Simulation summary

Li2BaCaAs2 in P-3m1; r2SCAN meta-GGA; in-plane (ab) electron effective mass 0.37 m_e; electron effective mass along the c axis 1.5 m_e
triclinic Mg$_2$SnVO$_6$ in #1; r2SCAN+U; electron effective mass m* along a direction tilted 8° from the reciprocal axis a* 1.6 m_e; electron effective mass at 11° from [01$\bar{1}$] 2.4 m_e; electron effective mass at 13° from [011] 2.9 m_e
ZnPaBr6 in C2/m; r2SCAN+rVV10; [10$\bar{1}$]-direction electron mass 1.3 m_e; [101]-direction electron mass 1.6 m_e; effective mass of electrons along the crystallographic b axis 5.9 m_e
orthorhombic SrBi$_2$S$_4$ in #63; r2SCAN+rVV10; electron effective mass along a 0.16 m_e; effective mass of electrons along the crystallographic b axis 0.32 m_e; electron effective mass along the c axis 0.85 m_e
UIClF in R3m; r2SCAN+rVV10; in-plane (ab) electron effective mass 1.5 m_e; electron effective mass along the c axis 7.5 m_e
K2LiAsS4 in Fddd, orthorhombic; r2SCAN+rVV10; electron effective mass along the c axis 1.4 m_e; electron effective mass along a 1.6 m_e; effective mass of electrons along the crystallographic b axis 2.5 m_e
anti-CdCl2-type dicesium oxide in #166; r2SCAN+rVV10; in-plane (ab) electron effective mass 0.37 m_e; electron effective mass along the c axis 0.42 m_e
monoclinic SrMgF$_4$ (strontium magnesium tetrafluoride) in #4; r2SCAN meta-GGA; effective mass of electrons normal to the (100) plane 0.52 m_e; effective mass of electrons along the crystallographic b axis 0.56 m_e; electron effective mass along the c axis 0.59 m_e
Li2CdRuF8 in Cmmm; r2SCAN meta-GGA; effective mass of electrons along the crystallographic b axis 40 m_e
monoclinic Cu$_2$HfSe$_3$ in #11; r2SCAN+rVV10; effective mass of electrons along the crystallographic b axis 0.24 m_e; effective mass of electrons at an angle of 2° to the crystallographic c axis 1.3 m_e; electron effective mass m* along a direction tilted 2° from the reciprocal axis a* 7.0 m_e
WP3O9 in Cc; r2SCAN+U; electron effective mass m* along a direction tilted 7° from the reciprocal axis a* 0.51 m_e; effective mass of electrons along the crystallographic b axis 0.52 m_e; effective mass of electrons at an angle of 7° to the crystallographic c axis 0.53 m_e
tetragonal NaPuWO$_4$(SeO$_4$) in #82; r2SCAN meta-GGA; in-plane (ab) electron effective mass 1.9 m_e; electron effective mass along the c axis 10 m_e
Rb2NiPd3F12 in C2; r2SCAN+U; electron effective mass in a direction tilted 21 degrees from the perpendicular to the ab plane 3.5 m_e; [10$\bar{1}$]-direction electron mass 40 m_e
rhombohedral CdIn$_6$Cl$_8$ in #148; r2SCAN+rVV10; in-plane (ab) electron effective mass 1.5 m_e; electron effective mass along the c axis 1.2 m_e
Sr2CuO2(CO3) in I4/m; r2SCAN meta-GGA; in-plane (ab) electron effective mass 0.74 m_e; electron effective mass along the c axis 8.7 m_e
monoclinic SrSnBr$_4$ in #10; r2SCAN+rVV10; effective mass of electrons along the crystallographic b axis 0.32 m_e; effective mass of electrons at an angle of 3° to the crystallographic c axis 1.6 m_e; electron effective mass m* along a direction tilted 3° from the reciprocal axis a* 12 m_e
tetragonal Hf$_3$SiO$_8$ in #121; r2SCAN meta-GGA; in-plane (ab) electron effective mass 1.3 m_e; electron effective mass along the c axis 6.0 m_e
trigonal Na$_3$Cr$_2$H$_9$ in #164; r2SCAN meta-GGA; in-plane (ab) electron effective mass 1.0 m_e; electron effective mass along the c axis 1.1 m_e
C8H10MnN4O6 in P21/c; r2SCAN+rVV10; conduction-band effective mass at 4° from the a axis 2.5 m_e; electron effective mass in a direction tilted 4 degrees from the perpendicular to the ab plane 12 m_e; effective mass of electrons along the crystallographic b axis 25 m_e
orthorhombic CsAg$_2$I$_3$ in #62; r2SCAN+rVV10; electron effective mass along a 0.30 m_e; electron effective mass along the c axis 0.30 m_e; effective mass of electrons along the crystallographic b axis 0.38 m_e
trigonal SrSnV$_2$O$_8$ in #164; r2SCAN meta-GGA; in-plane (ab) electron effective mass 2.2 m_e; electron effective mass along the c axis 36 m_e
orthorhombic CsNa$_3$I$_4$ in #65; r2SCAN+rVV10; electron effective mass along a 0.32 m_e; electron effective mass along the c axis 0.33 m_e; effective mass of electrons along the crystallographic b axis 0.33 m_e
monoclinic Ca$_2$CrVO$_6$ in #14; r2SCAN+U; effective mass of electrons along the crystallographic b axis 0.72 m_e; electron effective mass along a 0.89 m_e
C16H28Cl2N4NiO8 in P-1; r2SCAN+rVV10; electron effective mass at 2° from [011] 16 m_e